{"formula": "Ag_4 adsorbed on TMS-functionalized α-cristobalite SiO2(101) (2.4 O-TMS and 2.4 OH groups per nm²)", "case": "lowest-energy isomer identified, without surface reaction", "xc": "DFT (PBEsol)", "remark": "the same calculation in r2SCAN+rVV10 missed its lab check; an atom lies within the surface; may include a change of the surface itself; a cluster changed between flat and heaped in this method; the flat form isn't level", "energy gain per atom on clustering of isolated adatoms (positive if clustering is favourable) [eV]": 1.30, "energy to remove one atom from the cluster as an isolated adatom [eV]": 1.97}
{"formula": "reaction SiH3N(CH3)2* → SiH2N(CH3)2* + H* on Co/Si-terminated CoSi(100) precovered with 1.9 (Cp) per nm²", "case": "surface cell area 1.56 nm²", "xc": "harmonic transition-state theory on r2SCAN+rVV10//rev-vdW-DF2", "remark": "the same calculation in rev-vdW-DF2 missed its lab check on clean surfaces' barriers; it may split as it lands; the slab's lower magnetic state isn't used; may be too fast, as any rise to the separated fragments isn't counted", "log10 k_f(200 °C) in s⁻¹": 12.9, "log10 k_f(300 °C) in s⁻¹": 13.0, "log10 k_f(400 °C) in s⁻¹": 13.0}
{"formula": "a-InGaZnO4:O_i", "case": "at a site where it rests at charge 0 as a peroxide ion, with O bonded to Ga at 1.87 Å, Zn at 2.24 Å, and O bonded to Zn at 2.02 Å, Zn at 2.17 Å, In at 2.31 Å", "xc": "DD-PBE0", "remark": "a learned potential made the glass; not checked against measurements, and a related check on crystals missed; a single hole may be bound too weakly; one site in one model; includes a lasting rearrangement of the glass", "effective electron correlation energy (U) [eV]": -0.69}
{"formula": "P42/nmc-phase Hf0.25Zr0.75O2 whose cation sites are 6.25% Sr and whose O sites are 3.12% vacant, the vacancies compensating the dopant", "case": "fully relaxed Zr23Hf7Sr2O62 supercell, one special quasi-random structure", "xc": "r2SCAN+rVV10", "remark": "this method missed its lab check; the tetragonal cell is distorted, and is tetragonal only on average; nearer to cubic than to tetragonal", "average low-frequency dielectric constant at constant strain": 32.2, "lowest principal low-frequency permittivity at constant strain, electronic plus ionic": 27.2, "ε_2^S (static, ε_1^S ≤ ε_2^S ≤ ε_3^S, principal values)": 29.5, "greatest principal value of the static relative permittivity tensor at zero strain change": 40.0}
{"formula": "5-atom palladium cluster supported on monolayer PtSe2 in the 1T phase", "case": "unreacted adsorbed state", "xc": "r2SCAN+rVV10", "remark": "this method missed its lab check; rests on an intact structure that is metastable against reacting with the surface", "energy of the heaped or upright form relative to the flat-lying form [eV]": 0.11}
{"formula": "O vacancy with added H near the interface of amorphous Al2O3 on SnO(001)", "case": "at a depth of 2.7 Å in the SnO from interface 1", "xc": "HSE06+D3(BJ)", "remark": "one site in one model; one charge is only metastable; the passivant doesn't stay bonded at the defect; includes a wider rearrangement of the stack; an unsure charge correction; its depth differs with its charge; this method missed its lab check", "Fermi level position above the SnO VBM where the stable charge state changes between +3 and +2 [eV]": 1.12, "Fermi level position above the SnO VBM where the stable charge state changes between +3 and +1 [eV]": 0.97, "Fermi level position above the SnO VBM where the stable charge state changes between +1 and -1 [eV]": 1.51}
{"formula": "[Rh(C3H4N2)(OH)(H2O)4]²⁺(aq)", "case": "octahedral, singlet, ligand bound by 1 ring N, protonated at ring N; ligand, in any protonation state: imidazole", "xc": "B3LYP-D4/C-PCM with no outer waters", "harmonic frequency of the highest-energy normal mode [cm⁻¹]": 3793}
{"formula": "Pd2Si", "sg": "P-62m", "case": "Fe2P-type, uniaxial tension along [0001], other stress components relaxed", "xc": "RPBE", "remark": "past the first instability in r2SCAN", "true tensile stress σ at ε = 12.5% [GPa]": 8.92, "true tensile stress σ at ε = 15% [GPa]": 10.8, "true tensile stress σ at ε = 17.5% [GPa]": 12.7, "true tensile stress σ at ε = 20% [GPa]": 14.5, "true tensile stress σ at ε = 22.5% [GPa]": 16.0, "true tensile stress σ at ε = 25% [GPa]": 17.2}
{"formula": "a-InGaZnO (In:Ga:Zn = 1:1:4)", "case": "Zn atom (bonded to 4 O; 3.91 Å from the defect) at an O vacancy with one H 2.9 Å away (charge -1; as H on metal; the missing O was bonded to 4 Zn; the metals nearest to the vacant site are Zn at 1.1 Å, Zn at 1.6 Å, Zn at 2.2 Å, Zn at 3.2 Å and Zn at 3.3 Å)", "xc": "LAK on r2SCAN geometries", "remark": "such values missed their lab check; a learned potential made the glass; metals trap two of the electrons, and in HSE06 such forms are almost never as stable as charge +1; includes a lasting rearrangement of the glass; the sign means little, as η is near 1", "zinc-67 quadrupolar coupling C_Q [MHz]": -29.9}
{"formula": "gas-phase dissociative ionization e⁻ + Ge(OH)(iPr-amd) → Ge(iPr-amd)⁺ + OH + 2 e⁻", "case": "iPr-amd: N,N'-diisopropylacetamidinato", "xc": "B2GP-PLYP-D3(BJ)//ωB97X-D3(BJ)", "remark": "not checked against measurements", "thermochemical threshold at 0 K [eV]": 9.63}
{"formula": "wurtzite AlN", "sg": "P63mc", "case": "Cr on Al's site, charge +2, spin 1/2, about Cs symmetry, nucleus: N with 1 Cr at 1.80 Å and 3 Al at 1.97 to 1.99 Å, 1.8 Å from the atom with the most spin, mean of 2 alike", "xc": "HSE06 hybrid DFT", "nitrogen-14 hyperfine interaction tensor eigenvalue closest to zero [MHz]": 0.58, "intermediate-magnitude principal value of the ¹⁴N hyperfine tensor [MHz]": -6.82, "A(¹⁴N) principal value (largest in magnitude) [MHz]": -7.71, "core spin-polarisation contribution to the ¹⁴N Fermi contact term [MHz]": 1.64}
{"formula": "elementary step MoBr4* → MoBr3* + Br* on H-covered Mo(110) with 10.7 preadsorbed H atoms per nm²", "case": "surface cell area 1.12 nm²", "xc": "harmonic transition-state theory on optB88-vdW//rev-vdW-DF2", "remark": "the same calculation in rev-vdW-DF2 missed its lab check on clean surfaces' barriers; it may split as it lands; may be too fast, as any rise to the separated fragments isn't counted", "log10 k_f(200 °C) in s⁻¹": 5.5, "log10 k_f(300 °C) in s⁻¹": 6.7, "log10 k_f(400 °C) in s⁻¹": 7.6}
{"formula": "AlAs", "case": "C_As–H_i complex, charge -2, C2v symmetry, local vibrational mode: the 14th highest of 14, mostly of atoms other than the defect's H and C, in a phonon gap", "xc": "r2SCAN meta-GGA", "remark": "its lab check passed, but had no case like this", "harmonic vibrational wavenumber [cm⁻¹]": 239, "vibrational frequency in the harmonic approximation with the defect's C labelled as ¹³C rather than ¹²C [cm⁻¹]": 238}
{"formula": "reactant complex of the gas-phase insertion Ru(CH3)Cp(CO)2 + SiCl2 → Ru(SiCl2CH3)Cp(CO)2", "case": "spin multiplicity 1", "xc": "r2SCAN-D4//ωB97X-D3(BJ)", "remark": "not checked against measurements", "enthalpy at 298 K with respect to the infinitely separated reactants [kJ/mol]": -30.4}
{"formula": "amorphous ternary oxide containing indium and zinc in a mole ratio of 5 to 1", "case": "In atom (bonded to 6 O at 2.13 to 2.42 Å), defect-free, melt-quenched sample 6", "xc": "HSE06 on r2SCAN geometries", "remark": "such values missed their lab check, which had only other elements; a learned potential made the glass", "C_Q(¹¹⁵In) [MHz]": 246}
{"formula": "an extra Rh atom in amorphous SiO2 with one OH group to six Si", "case": "charge -1, Fermi level at mid-gap, mean over cells' lowest sites", "xc": "r2SCAN meta-GGA", "remark": "not checked against measurements; the glass is a bond-switching model; the glass settled further in some cells", "solution energy referenced to bulk Rh [eV]": 4.54, "solution energy relative to an isolated Rh atom [eV]": -0.86}
{"formula": "a-InGaZnO (In:Ga:Zn = 1:2:1)", "case": "O atom (bonded to 1 In, 1 Ga and 1 Zn; 3.31 Å from the defect) at interstitial H (charge -1; as a hydroxyl; nearest metals Ga at 2.3 Å, Ga at 2.4 Å, In at 2.5 Å, Ga at 2.6 Å and In at 2.9 Å)", "xc": "r2SCAN meta-GGA", "remark": "not checked against measurements; a learned potential made the glass; metals trap two of the electrons, and in HSE06 such forms are almost never as stable as charge +1; includes a lasting rearrangement of the glass; without the cell's charged background, about 0.2 eV higher per unit of positive charge; with the core hole its sign may differ", "ΔE_B(O 1s, initial state) with respect to the pristine-film O average [eV]": -0.72, "initial-state O 1s core-level binding energy shift relative to the same atom in the defect-free structure [eV]": -0.36}
{"formula": "N at the Σ5 (310)[001] symmetric tilt grain boundary in bcc W", "case": "interstitial, 6.3 solute atoms per nm²", "xc": "r2SCAN + Landauer transport", "remark": "this method missed its lab check on pure metals' clean boundaries; the solute changed the boundary's structure; may not be converged", "increase in resistance-area product over the clean boundary [fΩ m²]": 0.44, "AR [fΩ m²]": 1.57, "average electron reflection coefficient [%]": 57.8, "conductance per area from the Landauer formula [×10¹⁵ S/m²]": 0.3676}
{"formula": "sinoite (Si2N2O)", "case": "B_Si defect, C1-symmetric defect with net charge +1", "xc": "RPBE at r2SCAN's lattice", "B–O bond length at the defect [Å]": 1.461}
{"formula": "amorphous ternary oxide containing gallium and zinc in a mole ratio of 5 to 1", "case": "Ga atom (bonded to 4 O; 2.59 Å from the defect) at an O vacancy (charge 0; the missing O was bonded to 3 Ga; nearest metals Ga at 1.4 Å, Ga at 1.6 Å, Ga at 2.6 Å, Ga at 3.3 Å and Ga at 3.3 Å)", "xc": "LAK on r2SCAN geometries", "remark": "such values missed their lab check; a learned potential made the glass; includes a lasting rearrangement of the glass", "⁷¹Ga NMR quadrupolar coupling parameter C_Q [MHz]": 19.9}
{"formula": "clean Al(111)", "case": "band of the skeletal bend at CH bonded to two C (mixed with the skeletal bend at CH bonded to Al and two C; the lower in wavenumber of 2 such; one mode per cell) at the reacting site after the step RuCp2 → Ru(C5H5)* + C5H5*, cell area 1.1 nm²", "xc": "r2SCAN+rVV10", "remark": "not checked against measurements; the product may have lower forms", "IR intensity per cell with the field normal to the surface [km/mol]": 0.1}
{"formula": "YAl3N4", "sg": "Cm", "case": "Cd_Al defect, atomically ordered alloy, substitution at the 2a Wyckoff site, 4 neighbouring N atoms, average site–N distance 1.96 Å", "xc": "HSE06 hybrid DFT", "nearest-neighbour Cd–N distance, charge state 0 [Å]": 2.21, "displacement of Cd from the lattice site in charge state 0 [Å]": 0.17, "nearest-neighbour Cd–N distance, charge state -1 [Å]": 2.23, "displacement of Cd from the lattice site in charge state -1 [Å]": 0.05}
{"formula": "MgO", "sg": "Fm-3m", "case": "B on Mg's site next to a vacancy of Mg, charge -1, Cs symmetry, local vibrational mode: the highest of 4", "xc": "RPBE at r2SCAN's lattice", "remark": "its lab check passed, but had no case like this", "harmonic vibrational wavenumber [cm⁻¹]": 1234}
{"formula": "reaction Ir(acac)3* → Ir(CH3C(O)CC(CH3)O)(acac)2* + H* on Ir(211) precovered with 5.5 CH3 per nm²", "case": "1.82 nm² cell, acac: acetylacetonate", "xc": "optB88-vdW//rev-vdW-DF2", "remark": "the same calculation in rev-vdW-DF2 missed its lab check on clean surfaces' barriers", "activation energy from the adsorbed reactant [eV]": 1.01, "difference in gas-referenced transition-state energy between the covered and clean surfaces (covered − clean) [eV]": 2.21}